Simulation summary

formula	symmetry	theory	remark	E_mix (ref. Ti3NbPd2 and Ti3NbPt2, both P4/mmm) [meV atom⁻¹]
Ti3NbPdPt	I4/mmm	PET-OMAD-S (machine-learned potential)	doubtful: the cell and its end members may not have kept one structure	-10.03